Simulation summary

BaCd2Sb2 (space group I4/mmm) was studied in r²SCAN+rVV10, where its enthalpy of formation equals -0.64 eV/atom.